Simulation summary

boron phosphide [P-6m2, #187], started as WC type | r2SCAN+rVV10 | formation energy per atom: 1.0 eV atom⁻¹; vs experiment: BP (cubic, F-43m): formation enthalpy -27.6 kcal/mol (298 K)
yttrium scandate [R3c, #161] | PBEsol (remark: doubtful) | formation energy per atom: -3.6 eV atom⁻¹
Pb2SnTiO6 [P4/mmm, #123] | SevenNet-l3i5 (machine-learned potential) | formation energy per atom: -1.8 eV atom⁻¹
Y3InN4 [R-3m, #166] | PBE | formation energy per atom: -1.2 eV atom⁻¹
Si2SSe3 [C2, #5] | PET-OMat-S (machine-learned potential) | formation energy per atom: -0.5 eV atom⁻¹
Ge2Y2Te5 [P-3m1, #164] | LDA | formation energy per atom: -0.8 eV atom⁻¹
GeTiCSn [P3m1, #156] | PET-OMAD-S (machine-learned potential) | formation energy per atom: 0.4 eV atom⁻¹
Pb2BiTaO6 [R-3, #148] | SevenNet-0 (machine-learned potential) | formation energy per atom: -1.8 eV atom⁻¹
Ge4WSnO8 [P2/m] | PBE (remark: doubtful: it includes the strain energy of another functional's geometry) | formation energy per atom: -1.3 eV atom⁻¹
Nb4IrCu3 [P4/mmm, #123] | PBEsol | formation energy per atom: -0.1 eV atom⁻¹
Hg6SSe5 [Cm, #8] | PBE | formation energy per atom: -0.2 eV atom⁻¹
Dy3Cr3B [Fdd2, #43] | PBE | formation energy per atom: 0.4 eV atom⁻¹